| Crystal | Symmetry | Case | Method | Result |
|---|---|---|---|---|
| Zn3InPTe3 | R3m | - | r²SCAN | computed band gap 0.92 eV |
| thorium oxysulfide | P4/nmm, No. 129 | wavelength: 193 | HSE06 | refractive index at 193 nm on HSE06's bands 2.81; birefringence at 193 nm on HSE06's bands 0.347 |
| Co2C | Pnnm | - | r2SCAN, from the optical spectrum | plasma energy of the free electrons 2.31 eV |
| MgGa₂WO₄Se₂ | P3m1, No. 156 | - | r2SCAN+rVV10 | bulk modulus 70 GPa |